Calculations on triphosphorus pentanitride (space group P-3, no. 147) with r2SCAN+rVV10 yield a magnetic moment of 0.0 Bohr magnetons per atom.
With DFT (r2SCAN), we obtain for Hf2SiN4 (space group Imma, no. 74) a magnetic moment of 0.0 Bohr magnetons per atom.
Calculations on antifluorite rubidium selenide with LAK yield a magnetic moment of 0.0 Bohr magnetons per atom.
With r2SCAN+rVV10, we obtain for Co3Sn3As4 (space group Im-3m, no. 229) a magnetic moment of 0.2 Bohr magnetons per atom.
Calculations on SmBiO4 (space group P2_1/c, no. 14) with DFT (r2SCAN) (remark: 4f moments left out) yield a magnetic moment of 0.0 Bohr magnetons per atom.
With r2SCAN+rVV10, we obtain for Ga3Te2 (space group P3m1) a magnetic moment of 0.0 Bohr magnetons per atom.
With DFT (r2SCAN), we obtain for Au6AlSi (space group P2/c, no. 13) a magnetic moment of 0.0 Bohr magnetons per atom.
With DFT (r2SCAN), we obtain for Ta2CuB2 (space group Pmmn) a magnetic moment of 0.0 Bohr magnetons per atom.
With DFT (r2SCAN), we obtain for Nb2Mo2Mn8InAlSn2 (space group P4/mmm, no. 123) a magnetic moment of 1.4 Bohr magnetons per atom.
With r2SCAN+U+rVV10, we obtain for Bi2Co2O5 (space group I-4, no. 82) a magnetic moment of 0.0 Bohr magnetons per atom.
Calculations on NiGaCrO4 (space group Imma) with r2SCAN+U yield a magnetic moment of 0.0 Bohr magnetons per atom.
Calculations on Ba2FeN2 (space group C2/m, no. 12) with DFT (r2SCAN) yield a magnetic moment of 0.0 Bohr magnetons per atom.
Calculations on Ga3TiO6 (space group Cmcm, no. 63) with r2SCAN+U yield a magnetic moment of 0.0 Bohr magnetons per atom.
With r2SCAN+rVV10, we obtain for NaHgAs (space group I4/mmm, no. 139) a magnetic moment of 0.0 Bohr magnetons per atom.
With DFT-PBEsol, we obtain for Ni2Pd7Te (space group C2/m, no. 12) (remark: the magnetic order is undecided) a magnetic moment of 0.2 Bohr magnetons per atom.
With DFT (r2SCAN), we obtain for K3OsNb2O9 (space group P6_3/mmc, no. 194) a magnetic moment of 0.0 Bohr magnetons per atom.